DFT results

Crystal	Symmetry	Theory	Remark	Magnetization M [μ_B/atom]
FeCrB$_2$O$_6$	R-3	r2SCAN	-	0.2
TcSc	Pm-3m	r2SCAN	the magnetic order is undecided	0.5
Pt$_3$CdO$_6$	Cmmm	HSE06	-	0.0
cubic potassium hexabromostannate(IV)	-	r²SCAN+rVV10	-	0.0
NiFeB	Fmmm	r2SCAN	-	0.8
BaMnI₄	I4₁/amd	r²SCAN+U	-	0.0
cadmium diphosphate	P-31m	r2SCAN	-	0.0
CoLaC	P4$_2$/mmc	PBE	-	0.0
Be$_7$Co$_2$Si$_2$	Cm	PBE	-	0.0
Ti$_2$KF$_7$	C2/c	r²SCAN+U	-	0.2
ZrMn$_2$Se$_4$	Cmmm	r2SCAN	-	0.0
Zr$_2$CuLiS$_4$	C2/m	r2SCAN	-	0.0
Ba$_4$SbCl$_5$	Immm	r²SCAN+rVV10	-	0.0
W12P7	P-6	PBE	-	0.0
In$_2$PtSr	Cmcm	PBE	-	0.0
AlZnNa	Imma	r2SCAN	-	0.0
SrCu2O2	I41/amd	PBE	-	0.0
NiYSi$_2$	Cmcm	PBEsol	-	0.0
OsReTa	Ama2	PBE	-	0.0
Ta$_4$NiTe$_4$	P4/m	r²SCAN+rVV10	the magnetic order is undecided	0.1
Pd$_2$EuSi$_2$	I4/mmm	r2SCAN	-	0.0
BaNi3Ge3	Pm-3n	r2SCAN	-	0.0
TlLi$_4$I$_5$	I4/m	r²SCAN+rVV10	-	0.0
Li2RuZn3	P-3m1	r2SCAN	-	0.0
BaLiI$_3$	P2$_1$/m	r2SCAN	-	0.0
PdPtSi	Pnma	r2SCAN	-	0.0
ferroelectric lithium metaniobate	R3c	HSE06	-	0.0
Ir$_7$Sc$_4$Ge$_6$	Im-3m	r2SCAN	-	0.0
Lu$_2$SeF$_4$	R-3m	r²SCANh	-	0.0
NaMgN	P4/nmm	r²SCAN+rVV10	-	0.0
MnS$_3$	Pnma	PBE	-	0.2
MnNa$_4$OF$_4$	P4/nmm	r2SCAN	-	0.0